harmonic transition-state theory on rev-vdW-DF2 run on CCHC* → CCC* + H* on the Al-terminated Al₃Ti(110) surface (remark: this method missed its lab check on barriers) finished: log10 of the rate constant of the forward reaction in s⁻¹ at 200 °C = -0.7, log10 of the rate constant of the forward reaction in s⁻¹ at 300 °C = 1.8, log10 of the rate constant of the forward reaction in s⁻¹ at 400 °C = 3.5, base-10 logarithm of the per-site reverse rate constant in s⁻¹ at 300 °C and unit coverages = 0.2
B2GP-PLYP-D3(BJ)//ωB97X-D3(BJ) run on gas-phase dissociative ionization e⁻ + GeH2(py) → GeH2⁺ (as loosely held pieces) + pyridine + 2 e⁻, py: pyridine (remark: not checked against measurements) finished: 0 K thermochemical threshold energy = 9.86 eV
B2GP-PLYP-D3(BJ)//ωB97X-D3(BJ) run on gaseous MnO2Cl, name: chlorodioxomanganese (remark: the singlet is spin-contaminated, so the true gap is probably about twice this; a ground state's spin is unsure; spin-contaminated) finished: electronic energy of the singlet state with respect to the triplet state = -0.93 eV
LAK run on Ti vacancy in a stack of orthorhombic Hf0.5Zr0.5O2 between TiN(111) electrodes with 5.6 more O per nm², interface 1, electrode-side interfacial plane, coordination 3 N + 3 O, 6.3×10^13 cm^-2 (remark: one site in one model; the oxide holds a little charge at the Fermi level; only its sign was checked against measurements) finished: ΔΦ_B,n (> 0 when the effective work function increases) = 0.11 eV
r2SCAN run on α-quartz SiO2 (P3221), interstitial Ar finished: shortest Ar–O bond length, q = 0 = 2.57 angstrom
ωB97X-D3(BJ) run on gaseous PI⁺, doublet, cation of: phosphorus monoiodide finished: net atomic charge of phosphorus in the Hirshfeld scheme = 0.51 e, net atomic charge of iodine in the Hirshfeld scheme = 0.49 e, Hirshfeld spin population on the P atom = 0.82, Hirshfeld spin population on the I atom = 0.18
r2SCAN ΔSCF on r2SCAN+rVV10 geometries run on adsorbate-free W (110) facet, Si atom (in SiH; bonded to H, and to 4 W of the surface) of reacted SiH2Cl2 (split into SiH2 (on W) and 2 × Cl (on W)), adsorbed at a surface density of 0.88 × 10¹⁴ per cm² (remark: its lab check passed, but had no case like this; other products may be lower) finished: Si 2p3/2 binding energy (referenced to the Fermi level, calibrated to one measured line) = 99.34 eV
r2SCAN run on oxygen vacancy (V_O) close to the interface between amorphous HfO₂ and amorphous In₃GaZn₂O₈, 0.1 Å into the amorphous HfO2 from interface 1, total charge +2, reaction: H in the O vacancy + H on a nearby anion → the vacancy + H2 (remark: one path at one site in one model; the products have a lower arrangement; not checked against measurements) finished: activation energy of the reverse reaction = 0.23 eV, energy difference between final and initial states, E_f − E_i = 0.24 eV
HSE06 + Boltzmann transport with a constant relaxation time run on HfI₃ (P6₃/mcm, no. 193), structure optimized with r2SCAN (remark: the same calculation in r2SCAN missed its lab check on Hall coefficients for a constant mean free path; without dispersion, so weakly bound layers or chains may lie too far apart; this method found a gap on its coarse mesh, which may be false; so anisotropic that a polycrystal's value can lie far from the mean; numerically unsure, as it hardly conducts in one direction) finished: low-field ordinary Hall constant at 295 K for a field applied along the a direction (positive if hole-like) = 9.34 ×10⁻¹⁰ m³/C, ordinary weak-field Hall coefficient at 295 K with the field along the c axis (negative for electron-like carriers) = -597 ×10⁻¹⁰ m³/C, low-field ordinary Hall constant at 295 K, averaged over field directions (positive if hole-like) = -193 ×10⁻¹⁰ m³/C
B3LYP-D4/C-PCM with no outer waters run on [Mn(NH₃)₃(H₂O)₃]2+ cation in aqueous media, octahedral coordination, spin sextet finished: bond length r(O-H) at the H bearing the most positive charge = 0.971 angstrom, zero-point energy = 481.8 kJ/mol, number of atoms directly bonded to the manganese atom = 6
LAK on r2SCAN geometries run on amorphous In-Ga oxide (In:Ga = 1:2), Ga atom (bonded to 4 O at 1.82 to 1.89 Å), defect-free, quenched sample 1 (remark: such values missed their lab check; a learned potential made the glass; the sign means little, as η is near 1) finished: ⁷¹Ga quadrupolar coupling constant C_Q = -17.2 MHz
B3LYP-D4/C-PCM with no outer waters run on [Ga(OH)(H₂O)₅]2+ cation in aqueous media, octahedral, spin multiplicity 1 finished: highest normal-mode frequency (harmonic) = 3814 cm⁻¹
PBEsol run on AlN (P6₃mc, no. 186), ordered alloy with Sc substituting for 1 of 2 Al atoms, B4 parent lattice, cell formula AlScN₂, cell symmetry P3m1, total charge 0, complete (0001) planes of Sc, [0001] tensile test under uniaxial stress conditions finished: Cauchy stress at 1% tensile strain = 0.93 GPa, Cauchy stress at 2.5% tensile strain = 2.68 GPa, Cauchy stress at 5% tensile strain = 6.37 GPa, Cauchy stress at 7.5% tensile strain = 10.9 GPa, Cauchy stress at 10% tensile strain = 15.8 GPa, Cauchy stress at 12.5% tensile strain = 20.6 GPa
HSE06 run on HfO₄Si (I4₁/amd, no. 141), B substitutional on Hf (BHf) (remark: the host's gap may be too narrow; not checked against measurements) finished: (+/−) CTL above the VBM = 1.36 eV, (+/−) CTL below the CBM = 5.86 eV
RPBE on r2SCAN geometries run on CW (P6̄m2, no. 187), Ag substitutional on C (AgC), chemical-potential range limited by precipitation of the pure elements or by vacancies forming spontaneously, without other compounds as competing phases (remark: not checked against measurements) finished: E_sol(Ag), W-rich, μ_Ag = E_bulk(Ag) = 9.58 eV, E_sol(Ag), C-rich, μ_Ag = E_bulk(Ag) = 9.99 eV
transition-state theory on r2SCAN+rVV10 run on clean (100)-oriented TiN surface, H2 adsorbed on a full inhibitor layer of bis(dimethylamino)dimethylsilane (bound by SiMe2(NMe2)2 → SiC4H12N* + C2H6N*; 1.1 per nm²), 1.78 nm² supercell, gas pressure 10 Pa (remark: this method missed its lab check on layers' densities and losses) finished: log10(θ) at adsorption-desorption equilibrium for the intact molecule, 250 °C, reactions ignored = -10.2
RPBE + transition-state theory with a kT/h prefactor run on regular Ga-O bond near the a-Al₂O₃/a-InGaZn₄O₇ interface, 0.3 Å into the amorphous InGaZn4O7 from interface 1, total charge 0, reaction: Ga-O + H2 → Ga-H + H-O (remark: one path at one site in one model; an end point may not be fully relaxed; not checked against measurements) finished: log₁₀ of the forward reaction rate (s⁻¹) including zero-point energy at 125 °C = 3.0, log₁₀ of the forward reaction rate (s⁻¹) including zero-point energy at 400 °C = 7.3
PBEsol (partly with r2SCAN force constants) + T-matrix and Boltzmann transport run on 3C-SiC (F-43m), Ag on C's site, charge +3, no free-carrier scattering, 1e20 defects/cm³ (remark: the same calculation in r2SCAN missed its lab check on dopants that give free carriers; the defect's scattering is probably a little low; from a small supercell, whose images affect the defect strongly) finished: reduction in lattice thermal conductivity at 300 K = 64 %, additional thermal resistivity at 300 K = 3.7 m K/kW
ωB97M-V/SMD//B3LYP-D4 run on aqueous cleavage of the Si-O bond of Si(OH)2F-OSiH3 (a cluster model of SiO2) by water (helped by acetic acid), 3 additional explicit H₂O, etchant at 1 mol L⁻¹, associative reaction path (remark: this method missed its lab check; in ωB97M-V/SMD it lies below a neighboring minimum, so is no barrier from that side) finished: Gibbs energy ΔG of transition state 3 (hydrogen transfer step) with respect to infinitely separated reactants at 25 °C = 50.2 kJ/mol
TASK run on near-interface O vacancy with added SH, for a-Al₂O₃ on a-InGaZnO₄, depth in a-InGaZnO₄ = 0.2 Å, relative to interface 1 (remark: one site in one model; shallow levels aren't counted; the passivant doesn't stay bonded at the defect) finished: thermodynamically stable charge state with E_F at the valence band maximum of amorphous InGaZnO₄ = 3 e, stable defect charge for the Fermi level at the bottom of the conduction band of amorphous InGaZnO₄ = 1 e
r2SCAN on PBEsol geometries run on AlHf (Cmcm, no. 63), random distribution of aluminum vacancies, defect-to-lattice-site ratio 6.2:100, corresponding to 12% of the aluminum positions finished: DOS at E_F = 0.63 states/(eV atom)
r2SCAN run on regular Hf-O bond near the a-HfO₂/a-In₂O₃ interface, 1.5 Å into the amorphous HfO2 from interface 2, total charge 0, reaction: among the atoms of Hf-O + H2, a step that breaks In-O, In-O, In-O, In-O, In-O, O-Hf and H-H and forms In-O, In-O, In-O, In-O, In-O, In-O, In-O, O-H and O-H (remark: one path at one site in one model; a more direct path may be much lower; an end point may not be fully relaxed; may include a change elsewhere in the stack; more than one step, with one saddle converged; the path dips below its end; only H's modes are counted; not checked against measurements) finished: zero-point energy correction to the forward activation energy, with hydrogen = -0.017 eV, zero-point energy contribution to the forward reaction barrier for deuterium = -0.012 eV, zero-point energy correction to the reverse barrier for hydrogen = -0.185 eV, ΔZPE‡_rev (D) = -0.131 eV, ZPE correction to the reaction energy (H) = 0.168 eV, change in reaction energy due to zero-point energy, deuterated = 0.119 eV
scalar-relativistic CCSD(T) run on manganese–zinc neutral-atom pair in isolation, lowest-energy electronic solution found, vs. two non-interacting atoms (remark: not checked against measurements) finished: interaction energy at a separation of 2.4 Å = 0.631 eV, interaction energy at a separation of 2.6 Å = 0.301 eV, interaction energy at a separation of 2.8 Å = 0.134 eV
rev-vdW-DF2 run on Si(OEt)4 adsorbed on bare NiSi(010), in the setting Pnma, whose b is the shortest axis, coverage 0.44 per nm², intact (remark: the thin slab distorts; the surface is metastable, as it has a lower form) finished: closest bonding distance of adsorbate O to surface Si = 2.02 angstrom
B3LYP-D4/C-PCM with 12 explicit outer waters run on neutral complex [ScF₃(H₂O)₃] in water, octahedral, spin multiplicity 1 finished: average Sc–F bond length = 1.966 angstrom, d_avg(Sc–OH₂) = 2.228 angstrom, H-bond count with outer waters (solute as donor) = 6, total number of HBs accepted from the outer solvating waters = 5
r2SCAN ΔSCF on r2SCAN+rVV10 geometries run on Si(111) slab with every first-layer Si terminated by a single CH₃, F atom (bonded to Si of the surface) of reacted BF3 (split into CH3BF2 (with CH3 from the slab, with no bond to the surface) and F (on Si)), adsorbed at a surface density of 0.87 × 10¹⁴ per cm² (remark: not checked against measurements; other products may be lower) finished: ΔE_B(F 1s) relative to B-bonded F in BF₃ gas = -5.16 eV, initial-state part of BE(F 1s) − BE(1s of B-bonded F in BF₃ gas) = -1.69 eV, screening contribution to the F 1s binding energy shift with respect to F bound to B in gaseous BF₃ = -3.47 eV
CCSD(T)//ωB97X-D3(BJ) run on electron-attachment-induced cleavage of vapor-phase MoO₂H into neutral MoO₂ and the atomic hydrogen anion (remark: not checked against measurements; some of this molecule's thresholds have a large triples correction) finished: 0 K thermochemical threshold energy = 2.34 eV
r2SCAN+rVV10 run on As substituting for N at the 180° domain wall on (213̄0) in wurtzite GaN, IDB* with kinks 2.5 u.c. apart, migration step = shift of the existing kinks, q = 0, A_wall = 87 Å² per defect finished: shortest As bond length at the most stable site at the domain wall = 2.25 angstrom, AIM charge of As (Bader partitioning) at its optimal site at the domain wall = -1.03 e, distance from As to its nearest bonded neighbour in the preferred domain = 2.25 angstrom, Q_B(As), lower-energy domain = -1.03 e
r2SCAN+rVV10 run on dimerized Si₀.₅Ge₀.₅(100)-(2×1) with all dimer atoms singly capped by hydrogen, etch step (*GeH)(*Si)2SiH + HCl(g) → (*GeH)(*Si)SiHCl + *SiH (HCl breaking the Si-Si back bond), scission of the 2.36 Å bond at the Si center initially coordinated by one H (1.49 Å), two Si (2.35, 2.36 Å) and one Ge (2.46 Å), 1.22 nm² cell (remark: one random arrangement of the alloy) finished: barrier ZPE correction (referenced to the adsorbed initial state) = -0.05 eV, zero-point energy correction to the TS energy with respect to the isolated reactants = -0.02 eV, zero-point energy correction to the adsorption energy prior to reaction = 0.03 eV, zero-point energy difference, product minus isolated reactants = 0.07 eV
HSE06 on r2SCAN geometries run on amorphous In-Ga oxide (In:Ga = 1:1), In atom (bonded to 6 O at 2.12 to 2.37 Å), defect-free, quenched sample 4 (remark: such values missed their lab check, which had only other elements; a learned potential made the glass) finished: C_Q (e²qQ/h) of ¹¹⁵In = -184 MHz
ωB97M-V//ωB97X-D3(BJ) run on electron-attachment-induced cleavage of vapor-phase GeFCl into neutral GeCl and the atomic fluorine anion (remark: not checked against measurements) finished: 0 K thermochemical threshold energy = 2.10 eV
DD-PBE0 on r2SCAN+rVV10 geometries run on CaTiO₃ (perovskite, 8 f.u. cell, 1 La in place of Ca, 1 N in place of O), most stable of the configurations tested, unstressed, P1 space group (remark: not checked against measurements) finished: theoretical band gap = 3.14 eV